Computed values

[AM05] tetragonal Pt5MnP (P4/mmm), neutral vacancy on the manganese sublattice, relative to the pure elements, supercell of 28 atoms (remark: doubtful: it includes the strain energy of another functional's geometry): formation energy = 2.51 eV
[PET-OMat-S (machine-learned potential)] orthorhombic Au14MnGe (Amm2), neutral gold self-interstitial, relative to the pure elements, supercell of 32 atoms: formation energy = 1.61 eV
[vdW-DF2] rhombohedral Pd4La3 (R-3), neutral oxygen interstitial, in the palladium-rich limit, using a cell of 28 atoms (remark: doubtful: it includes the strain energy of another functional's geometry): formation energy = -3.75 eV
[DFT (PBEsol)] ordered BiSbS0.5Te2.5, neutral vacancy on the tellurium sublattice (site 3 of 5) in a sheet, relative to the pure elements, supercell of 20 atoms: formation energy = 1.11 eV
[HSE06 hybrid DFT] tetragonal InCu2Au (I-4m2), neutral vacancy on the indium sublattice, relative to the pure elements, supercell of 36 atoms (remark: doubtful: it includes the strain energy of another functional's geometry): formation energy = 1.22 eV
[MACE-MPA-0 (machine-learned potential)] monoclinic MnCa2Ge2 (C2/m), neutral hydrogen interstitial, relative to the pure elements, supercell of 30 atoms: formation energy = -0.63 eV
[r2SCAN meta-GGA] triclinic SnPb2S2Se (P1), neutral tin on the selenium site (next to 3 Pb and 3 Sn), relative to the pure elements, supercell of 36 atoms: formation energy = 2.12 eV
[DFT (PBEsol)] tetragonal AgPt5Si (P4/mmm), neutral vacancy on the platinum sublattice (11-fold site), relative to the pure elements, supercell of 28 atoms: formation energy = 1.48 eV